Calculated properties

Cu2Ni (space group Cmcm, orthorhombic), using the Cu2Al cell parameters by GGA-PBEsol => electron-phonon coupling constant λ 0.081, electronic mean free path at T = 300 K 29.26 nm
L12 CoPt3, shear strain of +3.6% between the [110] and [001] directions by DFT-LDA => average DOS within approximately ±0.2 eV of the Fermi level 1.360 states/eV per atom, ⟨vF⟩ 3.282 10⁵ m/s, spin polarization near the Fermi level -38.89 %, maximum local spin moment 1.721 μB, E_strain 7.626 meV per atom, shear stress 4.980 GPa; vs expt.: unstrained CoPt3 (Cu3Au type, Pm-3m): ordered moment = 1.64 μB (for Co, atomically ordered)
Mg3Hg2ZnS6 (space group P3m1, trigonal) by PET-OMAD-S (machine-learned potential) => lowest optical phonon frequency at Γ (imaginary shown as negative) 20.25 cm^-1
CaAl2O4 (monocalcium aluminate) (space group P2_1/m, monoclinic), -1.2% [100] uniaxial strain by rigid-ion Morse (force field) => E_strain 1.563 meV per atom, uniaxial stress (tension positive) -4.101 GPa
Y2AlInBr8 (space group P-1) by r2SCAN+rVV10 => heat of formation -1.73 eV atom⁻¹
NbPt2Al (space group P4/mmm, tetragonal) by GGA-PBEsol => elastic stiffness constant C13 209.2 GPa, elastic stiffness constant C33 290.0 GPa, elastic stiffness constant C44 134.4 GPa, free-carrier plasma energy averaged over all directions 5.721 eV, ħω_p,ab 6.023 eV, Drude plasma frequency for light polarized along c 5.062 eV
La2Hf2O7 (lanthanum hafnium oxide) (space group C2/m, monoclinic) by DFT-LDA (remark: doubtful: it includes the strain energy of another functional's geometry) => heat of formation -3.73 eV atom⁻¹
Sc2TaPt3 (space group Immm, orthorhombic) by AM05 (remark: doubtful: it includes the strain energy of another functional's geometry) => heat of formation -0.92 eV atom⁻¹
Ba3SrCl8 (space group Pm-3m) by r²SCAN => orientation-averaged phonon thermal conductivity at 300 K 2.007 W/(m K), orientation-averaged phonon thermal conductivity at 300 K for isotopically pure material 2.021 W/(m K)
AlGaPBi (space group Cc, monoclinic) by HSE => heat of formation -0.27 eV atom⁻¹
Cs2MgBrClI2 (space group Immm, orthorhombic) by HSE06+BSE => binding energy Eb of the lowest-energy direct exciton 0.573 eV, first bright exciton energy EX 3.818 eV, n(589 nm) with excitonic effects 1.979
CeCuGe (space group P6_3/mmc, hexagonal), (0001) biaxial strain, ε = -1.6% by PET-OMat-S (machine-learned potential) => E_strain 3.706 meV per atom, ⟨σ∥⟩ (tension positive) -1.887 GPa
Y2PdAg (space group P4/mmm, tetragonal), (110) biaxial strain, ε = -1% by r²SCAN => lattice parameter a 3.547 Å, length of lattice vector c 7.119 Å, density 7.269 g/cc, mean distance to the closest neighbouring atom 3.030 Å, min. Ag–1NN distance 3.108 Å, first-shell Ag bond distance (max.) 3.560 Å
Rb2HgGeSe4 (space group I-42m) by DFT-LDA => volume 27.6 A^3/atom
Ba2IBr3 (space group P-4m2, tetragonal) by PET-OMat-S+D3(BJ) (machine-learned potential) => heat of formation -2.40 eV atom⁻¹
Cs2Ag2HfS4 (space group C222, orthorhombic) by r²SCAN => heat of formation -1.26 eV atom⁻¹